1. TlGaOSe (Pca2_1): r2SCAN+rVV10 mean atoms-in-molecules (AIM) charge on Tl 0.48 e, mean atoms-in-molecules (AIM) charge on Ga 1.68 e, mean atoms-in-molecules (AIM) charge on O -1.32 e, mean atoms-in-molecules (AIM) charge on Se -0.84 e
2. Sc2SbTe (P63/mmc): r2SCAN+rVV10 mean atoms-in-molecules (AIM) charge on Sc 1.55 e, mean atoms-in-molecules (AIM) charge on Sb -1.73 e, mean atoms-in-molecules (AIM) charge on Te -1.37 e
3. Y2ZnSe4 (Fd-3m): r2SCAN+rVV10 mean atoms-in-molecules (AIM) charge on Y 1.96 e, mean atoms-in-molecules (AIM) charge on Zn 0.91 e, mean atoms-in-molecules (AIM) charge on Se -1.21 e
4. γ0-lithium zinc silicate: r2SCAN mean atoms-in-molecules (AIM) charge on Li 0.90 e, mean atoms-in-molecules (AIM) charge on Zn 1.32 e, mean atoms-in-molecules (AIM) charge on Si 3.31 e, mean atoms-in-molecules (AIM) charge on O -1.61 e
5. FrSF5 (Pnma): r2SCAN mean atoms-in-molecules (AIM) charge on Fr 0.97 e, mean atoms-in-molecules (AIM) charge on S 2.38 e, mean atoms-in-molecules (AIM) charge on F -0.67 e
6. YUPt6 (P4/mmm): r2SCAN mean atoms-in-molecules (AIM) charge on Y 1.81 e, mean atoms-in-molecules (AIM) charge on U 1.80 e, mean atoms-in-molecules (AIM) charge on Pt -0.60 e
7. Sr3GaSn3 (C2/m): r2SCAN mean atoms-in-molecules (AIM) charge on Sr 1.33 e, mean atoms-in-molecules (AIM) charge on Ga -0.47 e, mean atoms-in-molecules (AIM) charge on Sn -1.17 e
8. C8H10BrNO (P-1): r2SCAN+rVV10 mean atoms-in-molecules (AIM) charge on C 0.13 e, mean atoms-in-molecules (AIM) charge on H 0.21 e, mean atoms-in-molecules (AIM) charge on O -1.23 e, mean atoms-in-molecules (AIM) charge on N -1.19 e, mean atoms-in-molecules (AIM) charge on Br -0.73 e
9. Hg2SIBr (C2/m): r2SCAN+rVV10 mean atoms-in-molecules (AIM) charge on Hg 0.58 e, mean atoms-in-molecules (AIM) charge on S -0.44 e, mean atoms-in-molecules (AIM) charge on I -0.34 e, mean atoms-in-molecules (AIM) charge on Br -0.38 e
10. TiMo3B4 (Amm2): r2SCAN mean atoms-in-molecules (AIM) charge on Ti 1.44 e, mean atoms-in-molecules (AIM) charge on Mo 0.66 e, mean atoms-in-molecules (AIM) charge on B -0.85 e
11. Mo2OCl8 (C2/m): r2SCAN+U+rVV10 mean atoms-in-molecules (AIM) charge on Mo 2.24 e, mean atoms-in-molecules (AIM) charge on O -0.90 e, mean atoms-in-molecules (AIM) charge on Cl -0.45 e
12. brannerite-type thorium titanate: r2SCAN mean atoms-in-molecules (AIM) charge on Th 2.85 e, mean atoms-in-molecules (AIM) charge on Ti 2.35 e, mean atoms-in-molecules (AIM) charge on O -1.26 e
13. Y5Sb4S (I4/m): r2SCAN+rVV10 mean atoms-in-molecules (AIM) charge on Y 1.74 e, mean atoms-in-molecules (AIM) charge on Sb -1.79 e, mean atoms-in-molecules (AIM) charge on S -1.57 e
14. GdZrAu2Ga2 (P-6m2): r2SCAN mean atoms-in-molecules (AIM) charge on Gd 1.63 e, mean atoms-in-molecules (AIM) charge on Zr 1.56 e, mean atoms-in-molecules (AIM) charge on Au -1.39 e, mean atoms-in-molecules (AIM) charge on Ga -0.21 e
15. Yb2CdGe2 (P4/mbm): r2SCAN mean atoms-in-molecules (AIM) charge on Yb 1.36 e, mean atoms-in-molecules (AIM) charge on Cd -0.34 e, mean atoms-in-molecules (AIM) charge on Ge -1.19 e
16. La3Au4Ga2 (C2/m): r2SCAN mean atoms-in-molecules (AIM) charge on La 1.60 e, mean atoms-in-molecules (AIM) charge on Au -1.16 e, mean atoms-in-molecules (AIM) charge on Ga -0.08 e
17. YTi2 (Cmcm): r2SCAN mean atoms-in-molecules (AIM) charge on Y 1.16 e, mean atoms-in-molecules (AIM) charge on Ti -0.58 e
18. Sc4RhIr3 (I4/mmm): r2SCAN mean atoms-in-molecules (AIM) charge on Sc 1.62 e, mean atoms-in-molecules (AIM) charge on Rh -1.28 e, mean atoms-in-molecules (AIM) charge on Ir -1.73 e
19. Mg2V3O8 (P6_3mc): r2SCAN+U mean atoms-in-molecules (AIM) charge on Mg 1.76 e, mean atoms-in-molecules (AIM) charge on V 2.20 e, mean atoms-in-molecules (AIM) charge on O -1.27 e
20. Ti2AuN (Cmcm): r2SCAN mean atoms-in-molecules (AIM) charge on Ti 1.54 e, mean atoms-in-molecules (AIM) charge on Au -1.14 e, mean atoms-in-molecules (AIM) charge on N -1.93 e
21. Ba3BiSb2O9 (P-3m1): r2SCAN mean atoms-in-molecules (AIM) charge on Ba 1.60 e, mean atoms-in-molecules (AIM) charge on Bi 1.98 e, mean atoms-in-molecules (AIM) charge on Sb 2.70 e, mean atoms-in-molecules (AIM) charge on O -1.36 e
22. ZrPd5Zn4 (P4/mmm): r2SCAN mean atoms-in-molecules (AIM) charge on Zr 1.41 e, mean atoms-in-molecules (AIM) charge on Pd -0.65 e, mean atoms-in-molecules (AIM) charge on Zn 0.46 e
23. Rb2SnTeSe2 (P-1): r2SCAN+rVV10 mean atoms-in-molecules (AIM) charge on Rb 0.81 e, mean atoms-in-molecules (AIM) charge on Sn 1.12 e, mean atoms-in-molecules (AIM) charge on Te -0.83 e, mean atoms-in-molecules (AIM) charge on Se -0.96 e
24. Hg2InSe (C2/m): r2SCAN+rVV10 mean atoms-in-molecules (AIM) charge on Hg -0.03 e, mean atoms-in-molecules (AIM) charge on In 0.87 e, mean atoms-in-molecules (AIM) charge on Se -0.81 e
25. Cs3ZnCl5 (I4/mcm): r2SCAN+rVV10 mean atoms-in-molecules (AIM) charge on Cs 0.87 e, mean atoms-in-molecules (AIM) charge on Zn 1.15 e, mean atoms-in-molecules (AIM) charge on Cl -0.75 e
26. monazite-type neodymium(III) arsenate: r2SCAN mean atoms-in-molecules (AIM) charge on Nd 2.34 e, mean atoms-in-molecules (AIM) charge on As 2.82 e, mean atoms-in-molecules (AIM) charge on O -1.29 e
27. MgV6O5F19 (P1): r2SCAN+U+rVV10 mean atoms-in-molecules (AIM) charge on Mg 1.79 e, mean atoms-in-molecules (AIM) charge on V 2.43 e, mean atoms-in-molecules (AIM) charge on O -0.82 e, mean atoms-in-molecules (AIM) charge on F -0.65 e
28. CaYZn2 (P4/mmm): r2SCAN mean atoms-in-molecules (AIM) charge on Ca 1.30 e, mean atoms-in-molecules (AIM) charge on Y 1.47 e, mean atoms-in-molecules (AIM) charge on Zn -1.38 e
29. RbNaThSe3 (P2_1/m): r2SCAN+rVV10 mean atoms-in-molecules (AIM) charge on Rb 0.78 e, mean atoms-in-molecules (AIM) charge on Na 0.86 e, mean atoms-in-molecules (AIM) charge on Th 2.23 e, mean atoms-in-molecules (AIM) charge on Se -1.29 e
30. TlIn2CrCl6 (P2_1/c): r2SCAN+U+rVV10 mean atoms-in-molecules (AIM) charge on Tl 0.72 e, mean atoms-in-molecules (AIM) charge on In 0.82 e, mean atoms-in-molecules (AIM) charge on Cr 1.66 e, mean atoms-in-molecules (AIM) charge on Cl -0.67 e
31. SrTcF6 (R-3m): r2SCAN mean atoms-in-molecules (AIM) charge on Sr 1.79 e, mean atoms-in-molecules (AIM) charge on Tc 2.41 e, mean atoms-in-molecules (AIM) charge on F -0.70 e
32. TlTa3O6(SeO3)2 (P-3m1): r2SCAN mean atoms-in-molecules (AIM) charge on Tl 0.88 e, mean atoms-in-molecules (AIM) charge on Ta 3.07 e, mean atoms-in-molecules (AIM) charge on Se 2.08 e, mean atoms-in-molecules (AIM) charge on O -1.19 e